[r²SCAN] LN-type TiZnO3: least principal strain coefficient in a field along the polar axis = -1.1 pC/N, largest coupling of a shear thickness vibration = 18.8 %, largest transverse coefficient e31,f of a clamped film = 2.98 C/m², largest harvesting figure e31,f²/ε = 23.8 GPa
[r²SCAN] Sc2O3 [Pna2_1]: least principal strain coefficient in a field along the polar axis = -17.1 pC/N, largest coupling of a shear thickness vibration = 11.7 %, largest transverse coefficient e31,f of a clamped film = 1.57 C/m², largest harvesting figure e31,f²/ε = 14.6 GPa